First-principles data

InBa₂O₃Cl(100) surface (space group P4/nmm, no. 129), 10.5 Å film by r²SCAN+D3(BJ)+SOC => CBM depth below vacuum 2.6 eV
HgMgSe₂ (space group P1, no. 1), neutral vacant Hg site (site 1 of 2), 32-atom cell by AM05 => calculated largest spacing between adjacent energy levels near the Fermi level 0.805 eV, calculated electronic gap between occupied and empty levels 0.805 eV
NiMnSrGe₂ (space group I4̄m2, no. 119) by PET-OMat-S (machine-learned potential) (remark: without LO-TO splitting) => highest Γ-point phonon frequency 293 1/cm
Zr₆C₂O(010) surface (space group Pnnm, no. 58), 11.3 Å film by r2SCAN => E_surf 2.3 J m-2
PdY₂Ge(010) surface (space group Amm2, no. 38), 7.7 Å film by TM (remark: doubtful: it includes the strain energy of another functional's geometry) => E_surf 1.6 J m-2
In₃PdIr₂Mg₃(101̄0) surface (space group P6̄2m, no. 189), 19.9 Å film by PBEsol => E_surf 1.4 J m-2
monoclinic TaLaO₄ (space group P2₁/c, no. 14), La-site K, 1 in 4 by PBEsol+SOC (remark: doubtful: the moment doesn't fit the electron count, so bands are partly filled on this k-mesh) => net spin magnetization integrated over the cell 0.991 Bohr magnetons, max. atomic spin moment ms 0.475 Bohr magnetons, max. abs. orbital moment on a single atom 0.004 Bohr magnetons
AlIn₄P₅(100) surface (space group I4̄m2, no. 119), 6.1 Å film by r2SCAN => CBM depth below vacuum 4.6 eV
Zr2CoGa (space group P21/m), (010) surface, 7.5 Å film by PET-OMat-S (machine-learned potential) => E_surf 1.7 J m-2
Ti₂Ba₃S₇ (space group I4/mmm, no. 139), neutral vacant Ti site, 24-atom cell by r²SCAN+SOC => calculated electronic gap between occupied and empty levels 0.000 eV
Sn₃ZnO₄, two-dimensional crystal by PBEsol => cell length a 3.843 Å, nearest-neighbor distance averaged over all atoms 2.147 Å, distance between the outermost atomic planes 6.769 Å, average bond length from Zn to its 4 closest atoms 1.999 Å
Ac2S2Te (space group P-3m1), (11-20) surface, 7.3 Å film by HISS => calculated E_gap 2.5 eV